First-principles data

## TaNb7N5 (Amm2), neutral Nb vacancy (site 3 of 4), 26-atom cell
optPBE-vdW results
DOS within ~0.4 eV of EF: 0.514 states/eV per atom